Q: What does PET-OMat-S (machine-learned potential) give for MoGe in P6/mmm?
A: The volume is 18.3 Å³/atom.